Simulation summary

crystal & system & functional & remark & result \\
\hline
bare Ru(0001) slab & tetrakis(ethylmethylamido)hafnium adsorbed, 1.01 nm² cell, gas at 10 Pa & transition-state theory on rev-vdW-DF2//r2SCAN+rVV10 & this method missed its lab check on desorption; crowded by its periodic images & log10 of the equilibrium fractional coverage by the intact molecule, ignoring reactions (250 °C) 0.0 \\
gaseous AlCl(OiPr) & name: chloro(isopropoxo)aluminium & binary-encounter-Bethe (BEB) theory on Hartree-Fock orbitals with an ωB97M-V threshold & not checked against measurements & total electron-impact ionization cross section at 10 eV 0.285 Å²; total electron-impact ionization cross section at 12 eV 0.596 Å²; total electron-impact ionization cross section at 15 eV 1.92 Å²; total electron-impact ionization cross section at 20 eV 5.31 Å²; total electron-impact ionization cross section at 30 eV 10.2 Å²; total electron-impact ionization cross section at 50 eV 14.2 Å² \\
interstitial H in a stack of orthorhombic Hf0.5Zr0.5O2 between TiN(111) electrodes & 1.8 Å from the electrode's outer plane at interface 1, 6.3×10¹³ per cm² & LAK & one site in one model; the oxide holds a little charge at the Fermi level; only its sign was checked against measurements & shift of the electron barrier (positive if the effective work function rises) 0.01 eV \\
HCO adsorbed on Ir(111) precovered with 7.8 O per nm² & 1.03 nm² cell & RPBE//rev-vdW-DF2 & the same calculation in rev-vdW-DF2 missed its lab check on clean surfaces & formation energy (against CH4(g), H2O(g) and H2(g)) 2.71 eV; change in adsorption energy from the clean surface (positive if weaker) 0.92 eV \\